[r2SCAN meta-GGA] ruthenium oxide (P42/mnm, No. 136), rutile-type, pulled along [100] with all other stress components at zero (remark: run without spin, though a magnetic state lies lower at the highest stress; past the first instability in r2SCAN): length of the most stretched Ru–O bond at 17.5% tensile strain = 2.021 Å, length of the most stretched Ru–O bond at 20% tensile strain = 2.046 Å, length of the most stretched Ru–O bond at 22.5% tensile strain = 2.078 Å, length of the most stretched Ru–O bond at 25% tensile strain = 2.117 Å, length of the most stretched Ru–O bond at 27.5% tensile strain = 2.162 Å, length of the most stretched Ru–O bond at 30% tensile strain = 2.211 Å